α-NaAlO2 (R-3m), (11-20) surface, 7.2 Å film | r²SCAN | calculated band gap: 3.53 eV
NaAgO (F-43m), (110) surface, 10.1 Å film | PBE+D3(BJ) | calculated band gap: 0.00 eV